Cu [Fm-3m], solute In on the (100) surface, unreconstructed, with the step along [011], on the vicinal (9 -1 1) surface with terraces 11.4 Å wide, one In per 7.6 Å of step | r²SCAN+rVV10 on rescaled PBEsol geometries (remark: not checked against measurements; the binding is too near zero to tell its sign) | energy gain on moving from the preferred terrace site to the preferred step site (positive if more stable at the step): 0.05 eV | change in step energy per unit length on moving In from the terrace to the step: -7 meV/Å | dilute-limit Boltzmann estimate of log10(best step site occupancy/best terrace site occupancy) at 25 °C: 0.9 | dilute-limit Boltzmann estimate of log10(best step site occupancy/best terrace site occupancy) at 200 °C: 0.6 | dilute-limit Boltzmann estimate of log10(best step site occupancy/best terrace site occupancy) at 400 °C: 0.4